Computed values

compound & space group & functional & remark & formation energy [eV per atom] \\
\hline
AgAuCuPSe4 & I-4 & MS-PBEl & - & 0.01 \\
AgInGa4TeS3Se4 & Cm & r2SCAN+D4 & - & -0.65 \\
Ta5Mo2 & R-3m & PET-OMAD-S (machine-learned potential) & - & -0.12 \\
Mn6Bi3Se2S & C2/m & HSE & not the ground state & -0.49 \\
Zn2Sn3O8 & C2/m & HSE & - & -1.54 \\
AuAgBr6 & R-3 & LDA & - & -0.38 \\
SrPdSb & P-6m2 & LDA & - & -0.93 \\
CdGePAs & I212121 & LDA & doubtful: it includes the strain energy of another functional's geometry & -0.05 \\